First-principles data

* Ta4CP [C2/m, No. 12]: DFT-PBEsol lowest optical phonon at the zone centre (negative if imaginary) 97.81 cm⁻¹
* CoFeTaSi [F-43m, No. 216]: DFT (r2SCAN) density of states within about 0.2 eV of the Fermi level 0.202 states/eV per atom, mean Fermi velocity 3.055 10⁵ m/s, spin polarisation near the Fermi level 99.78 %, largest spin moment on one atom 1.208 μB
* Y5AlN6 [Cmmm]: DFT (LDA) calculated band gap 0.26 eV
* InAg2 [R3m, No. 160]: DFT (r2SCAN) volume 19.4 Å³/atom
* SnSc2Se3S [Cm, No. 8]: DFT (r2SCAN) calculated band gap 0.44 eV
* Pb2GeSi7 [Imm2]: DFT-PBEsol elastic Debye temperature 324.8 K
* AlCdIr2 [P4/mmm, No. 123]: hybrid DFT (HSE06) calculated band gap 0.00 eV
* Rh2ScSi2 [I4/mmm, No. 139]: SevenNet-0 (machine-learned potential) volume 15.7 Å³/atom